trigonal PbZn2S2Se (space group P3m1, #156) | PBE | crystallographic density Dx: 5.155 g/cc | ⟨dNN⟩: 2.479 Å | unit-cell parameter a: 4.023 Å | cell length c: 11.05 Å | average nearest-neighbor distance at the 4-coordinate Zn site: 2.445 Å